Calculated properties

| formula | symmetry | system | method | remark | result |
|---|---|---|---|---|---|
| Ni1 Ta2 | I4/mmm, #139 | cell parameters taken from Ta2Pt | DFT-PBEsol | - | density of states within about 0.2 eV of the Fermi energy 1.043 states/eV per atom; average electron speed at the Fermi level 3.646 10⁵ m/s; elastic constant C11 226.0 GPa; elastic constant C12 123.4 GPa; elastic constant C13 98.84 GPa; elastic constant C33 218.8 GPa |
| Hf4B2GeZn | P-6m2 | - | PET-MAD-S 1.6 (machine-learned potential) | - | ΔE_f -0.48 eV per atom |
| Pd2 Rh5 Zn1 | I4/mmm, #139 | - | MACE-MPA-0 (machine-learned potential) | - | bulk elastic modulus 199 GPa |
| C3H6WN2O6 | P21/m | - | GW (G0W0 from r2SCAN) | - | computed electronic band gap 6.38 eV |
| Hg3ZnS4 | Amm2 | Ima2 order | LDA+U | doubtful: it includes the strain energy of another functional's geometry | ΔE vs. P-43m order 13.49 meV per atom |
| C6H6In2F2O4 | P-1, #2 | P = 1 GPa | HSE06+D3 | - | m_e* 0.90 m_0 |
| MgVCo4Ga2 | P4/mmm | on the lattice of MgVRh4Ga2 | DFT-PBEsol | - | density of states within about 0.2 eV of the Fermi energy 0.821 states/eV per atom; spin polarisation of the electronic states near the Fermi level 56.94 %; max. atomic spin moment m_s 0.402 Bohr magnetons; E_MCA (positive: easy axis, negative: easy plane) -0.005 meV per atom; E_MCA/V (easy axis positive) -0.060 MJ/m³; μ_orb of the most magnetic element 0.010 Bohr magnetons |
| Ni4 Ru5 | I4/mmm, #139 | - | DFT-r2SCAN | - | ΔE_f 0.15 eV per atom |